PBEsol gives Y3Ag2Ga (P4/mmm) a mean atomic volume of 22.6 Å³ per atom.

HISS gives a neutral In(Sb) center (next to 3 Ga and 1 In) in InGa3AsSb3 (R3m) (32-atom cell) an electronic DOS in a window of about ±0.4 eV centered on the Fermi energy of 0.140 states/eV per atom.

r2SCAN predicts that Au3Cu7(100) (C2/m) (19.9 Å film) has a mean nearest-neighbour distance of 2.598 Å, a film thickness t from the outermost nuclear positions of 18.48 Å and a minimum nearest-neighbour distance of 2.567 Å.

LDA predicts that the (110) surface of ZrNb4Mn5 (P4/mmm) (6.5 Å film) has a magnetic moment of 0.47 μB per atom.

PBEsol predicts that the (110) surface of ScTe (P4/nmm) (5.6 Å film) has an electronic DOS in a window of about ±0.2 eV centered on the Fermi energy of 0.708 states/eV per atom.

r2SCAN predicts that the (001) surface of GaAlCl4 (P21/c) (9.4 Å film) has a specific surface energy of 0.05 J/m^2.

r2SCAN+rVV10 gives Sb substituting for Ge in Li2ZnGeS4 (Pc) (1 in 4) a total magnetization of the cell of 1 μ_B and a maximum local spin moment of 0.177 μ_B.

SCAN+rVV10 gives BaAgBiSe3(010) (P21/m) (8.5 Å film) (remark: doubtful: it includes the strain energy of another functional's geometry) a specific surface energy of 0.56 J/m^2.

HSE06 gives La4N2SSe2(010) (C2/m) (6.0 Å film) an E_vac − E_CBM of 2.94 eV.

r2SCAN+D3(BJ) gives Ge2SSe3 (Cm) an a-axis lattice constant of 11.03 Å, a lattice parameter b of 6.060 Å, a c lattice constant of 6.154 Å and a β angle of the conventional unit cell of 123.7 °.

HISS predicts that YNi6Ge6(10-11) (P6/mmm) (7.7 Å film) has a WF of 4.76 eV.

SevenNet-l3i5 (machine-learned potential) predicts that a neutral Sb-on-Sc antisite (next to 4 Sb and 2 Se) in Sc4Sb3Se (Cmmm) (32-atom cell, from the pure elements) has an energy of formation of 2.83 eV.

PBEsol gives Pd3In (Fmmm) an electronic DOS in a window of about ±0.4 eV centered on the Fermi energy of 0.587 states/eV per atom, an arithmetic mean of the Voigt and Reuss shear moduli of 54.42 GPa, a Young's modulus (Voigt–Reuss–Hill average) of 147.8 GPa, a Voigt-Reuss-Hill Poisson ratio ν_VRH of 0.358, a longitudinal sound velocity vl (polycrystalline) of 4.622 km/s and a shear sound speed (polycrystalline) of 2.175 km/s.

PBEsol gives Sc2Mn3Zn3Cd (Cm) an electronic DOS in a window of about ±0.4 eV centered on the Fermi energy of 0.745 states/eV per atom.

AM05 gives a neutral Sc vacancy (site 1 of 2) in Y4Sc3InN8 (P2/m) (32-atom cell) (remark: doubtful: the moment doesn't fit the electron count, so bands are partly filled on this k-mesh) a total magnetization of the cell of 2.162 μ_B and a maximum local spin moment of 0.199 μ_B.

PBEsol gives MgCd5Y3Ag3 (Imm2) a formation energy per atom of -0.31 eV per atom.